Computed values

Within RPBE//rev-vdW-DF2, AlHBr on Al-terminated γ-TiAl(110) (remark: the same calculation in rev-vdW-DF2 missed its lab check; some starts fell apart, so it may be short-lived) is found to have a ΔE_f vs. Al(s) and HBr(g) of -1.71 eV.
the fifth transition state in the aqueous cleavage of the Si-H bond of Si(SiH3)(NH2)(OH)-H (a cluster model of silicon with nitrogen) by F⁻ (3 further explicit waters, etchant at 1 mol/L, associative path; at this point: H transfer) was studied in B3LYP-D4/C-PCM, where its Si–H distance to the leaving group equals 3.516 angstrom and its modulus of the imaginary frequency ω_i equals 1057 cm^-1.
Within HSE06 on r2SCAN geometries, an O atom (bonded to 2 Ga and 1 Zn; 3.84 Å from the defect) at interstitial H (charge -1; as H on metal; nearest metals Zn at 1.8 Å, In at 1.8 Å, Ga at 2.6 Å, Zn at 2.9 Å and Zn at 3.0 Å) in amorphous oxide with a metal composition of In:Ga:Zn = 1:3:2 (remark: such values missed their lab check; a learned potential made the glass; usually not the lowest form at this charge) is found to have a ¹⁷O quadrupolar coupling constant C_Q of 5.71 MHz.
Interstitial H next to interstitial O in alpha-Al2O3 (space group R-3c) (charge -1) was studied in r2SCAN meta-GGA (remark: such values missed their lab check), where its O 1s XPS binding energy shift from the pristine host (initial-state approximation, one atom 3.1 Å away from the defect center) equals -0.61 eV, its O 1s XPS binding energy shift from the pristine host (initial-state approximation, one atom 3.4 Å away from the defect center) equals -1.09 eV, its O 1s XPS binding energy shift from the pristine host (initial-state approximation, one atom 5.1 Å away from the defect center) equals -0.75 eV, its O 1s XPS binding energy shift from the pristine host (initial-state approximation, one atom 5.2 Å away from the defect center) equals -0.60 eV and its O 1s XPS binding energy shift from the pristine host (initial-state approximation, one atom 5.3 Å away from the defect center) equals -0.71 eV.
Within r2SCAN meta-GGA, monolayer GeS (SnS type) (uniaxial strain ε = -2% (zigzag), other in-plane axis fixed, optimized from a polar initial guess) (remark: not checked against measurements) is found to have an E_VBM − E_vac (top side) of -5.358 eV and a CBM energy referenced to the top-surface vacuum level of -3.406 eV.
the splitting of the silicon model compound Si(SiH3)(OH)2-SiH3 at the Si-Si bond by the NH2O⁻ anion in water (explicit solvation by 3 further H2O, 1 mol dm⁻³ etchant, by an associative mechanism) was studied in ωB97M-V/SMD//B3LYP-D4 (remark: this method missed its lab check), where its G_rel of the reactant complex (RC) at 25 °C, with the infinitely separated reactants set to zero equals -27.2 kJ/mol, its free energy of the Si–O bond-forming transition state TS1 relative to the isolated reactants at 25 °C equals 5.0 kJ/mol, its free energy of intermediate 1 (adduct) at 25 °C with respect to the separated reactants equals -8.7 kJ/mol, its Gibbs free energy of TS2 (Si–Si bond cleavage) relative to the separated reactants at 25 °C equals -5.8 kJ/mol, its relative Gibbs energy ΔG of INT2 (bond cleaved, incoming group bound to the central atom, 25 °C, separated reactants as zero) equals -21.5 kJ/mol and its G(TS3, H transfer) − G(isolated reactants) at 25 °C equals -16.3 kJ/mol.
Within ωB97M-V//r2SCAN+rVV10, the reaction Ru(tmm)(CO)3 → Ru(tmm)(CO)2* + CO (Ru(tmm)(CO)3 = tricarbonyl(trimethylenemethane)ruthenium) at a full inhibitor layer of tris(dimethylamino)(methyl)silane (bound by SiMe(NMe2)3 + H* → SiC5H15N2* + C2H7N; 1.4 per nm²), less one molecule per cell, on amorphous SiO2 film surface with an areal OH density of 4.1/nm² (1.45 nm² supercell) (remark: not checked against measurements; one patch of a glass that a learned potential made; the slab has a lower form) is found to have a reaction energy with the products still adsorbed, referenced to the separated reactants of 0.55 eV and a net reaction energy with reactants and products at infinite separation of 0.68 eV.
Within r2SCAN ΔSCF on r2SCAN+rVV10 geometries, a Si atom (bonded to H and N, and to 2 Ni of the surface) of intact adsorbed SiH3(NMe2) on clean NiAl(110) slab (adsorption density 1.08 nm⁻²) (remark: not checked against measurements) is found to have a core-level Si 2p3/2 binding-energy shift (relative to Si bonded to 3 H and N in gaseous SiH3(NMe2), after adding the adsorbate-free surface's work function) of -1.19 eV, an initial-state part of the Si 2p3/2 shift (relative to Si bonded to 3 H and N in gaseous SiH3(NMe2), after adding the adsorbate-free surface's work function) of 2.00 eV and a final-state (screening) part of the Si 2p3/2 shift (relative to Si bonded to 3 H and N in gaseous SiH3(NMe2), after adding the adsorbate-free surface's work function) of -3.19 eV.
Within r2SCAN+rVV10 on rev-vdW-DF2 geometries, an ordered monolayer of the thiol C6H6S (R-SH → RS* + ½ H2, R = phenyl) on clean Pt(111) (surface density 4.28 molecules per nm², 2 in each cell) (remark: this kind of calculation missed its lab check; such changes were mostly too negative) is found to have a work function shift ΔΦ on coating of -2.23 eV.
Within ωB97M-V without VV10//ωB97X-D3(BJ), gaseous P(NH2)3 (name: triaminophosphine) (remark: not checked against measurements) is found to have an average static electronic dipole polarizability of 8.48 Å3.
antipolar orthorhombic (Pbca) HfO2 with Sr on 3.12% of the cation sites and compensating vacancies on 1.56% of the O sites (clamped to the polar phase's (111) plane at -3% biaxial strain, in its own lowest orientation, one quasi-random Hf31SrO63 cell) was studied in DFT-LDA (remark: not checked against measurements), where its relative energy with respect to the ferroelectric Pca2_1 film equals -30.8 meV per formula unit.
A Ga atom (bonded to 4 O at 1.80 to 1.91 Å) in amorphous oxide with a metal composition of In:Ga:Zn = 1:2:1 (sample 2, generated by quenching, no defect introduced) was studied in HSE06 on r2SCAN geometries (remark: such values missed their lab check; a learned potential made the glass), where its ⁷¹Ga NMR quadrupolar coupling parameter C_Q equals 21.6 MHz.